Simulation summary

compound & system & functional & remark & result \\
\hline
non-crystalline Al₂O₃ with 7.2 surface OH groups per square nanometer & reaction O-H* + MoO2Br2 → O-MoO2Br* + HBr, at a gas pressure of 10 Pa, in a 1.11 nm² simulation cell & transition-state theory on r²SCAN+rVV10 & this method missed its lab check on sticking probabilities; one patch of a glass that a learned potential made; other bonds change too; the slab has a lower form & decadic logarithm of the reverse reaction rate constant, k in s⁻¹, at 250 °C 8.7; log10 of the fraction of impinging molecules that react at 250 °C 0.0 \\
TiN(111) + 1 ML O (next-layer N sites) + 1/3 ML H (on O) & reaction O-H* + MoF6 → O-MoF5* + HF, at a gas pressure of 10 Pa, in a 0.93 nm² simulation cell & transition-state theory on optB88-vdW//r²SCAN+rVV10 & r2SCAN+rVV10 missed its lab check on sticking probabilities & decadic logarithm of the reverse reaction rate constant, k in s⁻¹, at 250 °C 9.2; log10 of the fraction of impinging molecules that react at 250 °C 0.0 \\
bare (110) face of molybdenum & reaction MoOCl4 → MoOCl3* + Cl* at a full inhibitor layer of pyridine (bound by pyridine → C5H4N* + ½ H2; 4.6 per nm²), at a gas pressure of 10 Pa, in a 1.54 nm² simulation cell & transition-state theory on rev-vdW-DF2//r²SCAN+rVV10 & not checked against measurements; a higher saddle may lie on the way; each molecule is taken to wait as the bound ion; from a constrained structure, not a true saddle; the top may be a constrained point on the way into the layer; with estimated vibrations & decadic logarithm of the reverse reaction rate constant, k in s⁻¹, at 400 °C -0.6 \\
bare (111) face of copper & reaction Hf(NMe2)4 → C8H23HfN4* + H* (by C-H scission; Hf(NMe2)4 = tetrakis(dimethylamido)hafnium) at a full inhibitor layer of pyridine (bound by pyridine → C5H4N* + ½ H2; 4.7 per nm²), at a gas pressure of 10 Pa, in a 1.48 nm² simulation cell & transition-state theory on r²SCAN+rVV10 & not checked against measurements; a product has no bond to the surface, and might desorb; the inhibitors move aside, over an unknown barrier; with estimated vibrations & decadic logarithm of the reverse reaction rate constant, k in s⁻¹, at 250 °C 7.5 \\
amorphous Si3N4 with 4.3 NH2 and 4.3 NH per nm² & reaction N-H* + GeCl4 → N-GeCl3* + HCl, 1.16 nm² cell, gas at 10 Pa & transition-state theory on ωB97M-V//r²SCAN+rVV10 & r2SCAN+rVV10 missed its lab check on sticking probabilities; its edge-sharing tetrahedra may be unusually reactive; one patch of a glass that a learned potential made; the adsorbed by-product has given its proton to another atom; the slab has a lower form & decadic logarithm of the reverse reaction rate constant, k in s⁻¹, at 250 °C 10.2 \\
bare (0001) face of ruthenium & reaction MoCl5 → MoCl4* + Cl* at a full inhibitor layer of 3-hexyne (bound by hexyne → C6H9* + ½ H2; 3.2 per nm²), at a gas pressure of 10 Pa, in a 1.57 nm² simulation cell & transition-state theory on rev-vdW-DF2//r²SCAN+rVV10 & not checked against measurements; a product has no bond to the surface, and might desorb; an unconfirmed saddle; each molecule is taken to wait as the bound ion; with estimated vibrations & decadic logarithm of the reverse reaction rate constant, k in s⁻¹, at 400 °C 6.2 \\
methyl-terminated amorphous SiO₂ with residual OH (2.8 Si-CH₃ and 1.4 OH per nm²), a model of SiOCH & reaction O-H* + Ta(NMe2)5 → O-Ta(NMe2)4* + HNMe2 (Ta(NMe2)5 = pentakis(dimethylamido)tantalum), at a gas pressure of 10 Pa, in a 1.45 nm² simulation cell & transition-state theory on ωB97M-V//r²SCAN+rVV10 & r2SCAN+rVV10 missed its lab check on sticking probabilities; one patch of a glass that a learned potential made; the slab may have a lower form & decadic logarithm of the reverse reaction rate constant, k in s⁻¹, at 250 °C 6.2; log10 of the fraction of impinging molecules that react at 250 °C 0.0 \\
bare W(110) & reaction WOCl4 → WOCl3* + Cl* at a full inhibitor layer of butanethiol (bound by BuSH → C4H9* + S* + ½ H2; 2.7 per nm²), 1.48 nm² cell, gas at 10 Pa & transition-state theory on optB88-vdW//r²SCAN+rVV10 & not checked against measurements; an unconfirmed saddle; each molecule is taken to wait as the bound ion; the inhibitors move aside, over an unknown barrier; the top may be a constrained point on the way into the layer; with estimated vibrations & decadic logarithm of the reverse reaction rate constant, k in s⁻¹, at 400 °C 3.8 \\
non-crystalline HfO₂ with 6.7 surface OH groups per square nanometer & reaction [C2H3O2]* + Hf(MeCp)2Me2 → Me* + [C2H3O2]Hf(MeCp)2Me* (Hf(MeCp)2Me2 = dimethylbis(methylcyclopentadienyl)hafnium) at a full inhibitor layer of acetic acid (bound by AcOH + OH* → C2H3O2* + H2O; 6.7 per nm²), at a gas pressure of 10 Pa, in a 1.19 nm² simulation cell & transition-state theory on rev-vdW-DF2//r²SCAN+rVV10 & not checked against measurements; from a constrained structure, not a true saddle; one patch of a glass that a learned potential made; other bonds change too; with estimated vibrations & decadic logarithm of the reverse reaction rate constant, k in s⁻¹, at 250 °C 8.9 \\
bare (111) face of platinum & reaction MoO2Cl2 → MoO2Cl* + Cl* at a full inhibitor layer of trimethoxy(propyl)silane (bound by Si(nPr)(OMe)3 → SiC6H15O3* + ½ H2; 1.8 per nm²), less one molecule per cell,, at a gas pressure of 10 Pa, in a 1.67 nm² simulation cell & transition-state theory on optB88-vdW//r²SCAN+rVV10 & not checked against measurements; an unconfirmed saddle; with estimated vibrations & decadic logarithm of the reverse reaction rate constant, k in s⁻¹, at 400 °C 11.6; log10(forward TOF / s⁻¹) at 400 °C, without the back reaction 4.2 \\
clean C54-TiSi₂(001) & reaction Ru(dmpd)2 → C14H21Ru* + H* (by C-H scission; Ru(dmpd)2 = bis(2,4-dimethylpentadienyl)ruthenium), at a gas pressure of 10 Pa, in a 1.57 nm² simulation cell & transition-state theory on rev-vdW-DF2//r²SCAN+rVV10 & this method missed its lab check on sticking probabilities; a higher saddle may lie on the way; other bonds change too; the slab has a lower form & decadic logarithm of the reverse reaction rate constant, k in s⁻¹, at 250 °C 8.4; log10 of the fraction of impinging molecules that react at 250 °C 0.0 \\